At the PET-OMAD-S (machine-learned potential) level, cubic Ta₇Co (Pm3̄) (+1.5% biaxial strain in the (001) plane, other dimensions held) shows an energy relative to the unstrained cell of 10.63 meV/atom and a mean in-plane stress, positive in tension of 6.486 GPa.

According to EAM (force field), orthorhombic Fe₃Co₄Ni₅ (Pmm2) (+1% biaxial strain in the (001) plane) has an energy relative to the unstrained cell of 0.749 meV/atom and a mean in-plane stress, positive in tension of 1.079 GPa.